Simulation summary

CdHf2O5 (Cmcm) by r2SCAN -> average volume per atom 14 A^3/atom
PbCdPd2 (Fm-3m) by r²SCAN+rVV10 -> average volume per atom 18 A^3/atom
Ti2V3N5 (C2/m) by r2SCAN -> average volume per atom 9 A^3/atom
Bi2Ba6O11 (P1) by r2SCAN -> average volume per atom 19 A^3/atom
AlInSe2S (P3m1) by r²SCAN+rVV10 -> average volume per atom 24 A^3/atom
VFeO3 (R3c) by r²SCANh -> average volume per atom 10 A^3/atom
Fe3CuO5 (P-62m) by r²SCAN+U -> average volume per atom 19 A^3/atom
Cu3WAs4 (P-6m2) by r²SCAN+rVV10 -> average volume per atom 16 A^3/atom
AlNi2Co7 (P2/m) by r2SCAN -> average volume per atom 11 A^3/atom
AlLa2N3 (Pnma) by r2SCAN -> average volume per atom 15 A^3/atom
NaIF6 (Fm-3m) by r2SCAN -> average volume per atom 20 A^3/atom
AgSbSe2 (R-3m) by r²SCAN+D4 -> average volume per atom 23 A^3/atom
ZrSi2S6 (P2_1/c) by r²SCAN+rVV10 -> average volume per atom 23 A^3/atom
Mn8Li3O16 (Pm) by r²SCAN+U -> average volume per atom 10 A^3/atom
Fe4S3 (P-1) by r²SCAN+rVV10 -> average volume per atom 18 A^3/atom
TiNi2SiO6 (Pna2_1) by r²SCAN+U -> average volume per atom 10 A^3/atom
Ni3Zn3Cd2Mg13O21 (Cm) by r²SCAN+U -> average volume per atom 10 A^3/atom
InGa3O6 (P21/c) by r2SCAN -> average volume per atom 11 A^3/atom
NiGeO2 (P1) by HSE06 -> average volume per atom 13 A^3/atom
MgScSbO5 (P-1) by r²SCAN+rVV10 -> average volume per atom 11 A^3/atom
Mn2NiZn (Fm-3m) by r2SCAN -> average volume per atom 13 A^3/atom
CoGeNS2 (P2_1/c) by r²SCAN+rVV10 -> average volume per atom 15 A^3/atom
Ni2Bi2S5 (P-1) by r²SCAN+rVV10 -> average volume per atom 21 A^3/atom
BaMoS3 (Pm) by r2SCAN -> average volume per atom 27 A^3/atom
γ′-PdFe3N by r2SCAN -> average volume per atom 11 A^3/atom
Fe5O8 (P2_1/c) by r²SCAN+U -> average volume per atom 10 A^3/atom
CrVF7 (P-1) by r²SCAN+U+rVV10 -> average volume per atom 12 A^3/atom
TaRuK2O6 (Fm-3m) by r2SCAN -> average volume per atom 12 A^3/atom
RbN (P-62m) by r2SCAN -> average volume per atom 24 A^3/atom
Ag3BaP (I4/mmm) by r2SCAN -> average volume per atom 22 A^3/atom
GaSn2Sb (Pmm2) by r²SCAN+rVV10 -> average volume per atom 25 A^3/atom
TaFeAcSrO6 (P1) by r²SCAN+U -> average volume per atom 13 A^3/atom